DFT results

[WC] orthorhombic Li2AgAsSe2S2 (space group Fmm2, #42) (remark: doubtful: it includes the strain energy of another functional's geometry): mixing energy relative to Li2AgAsS4 and Li2AgAsSe4 in the I-42m structure = 2.948 meV atom⁻¹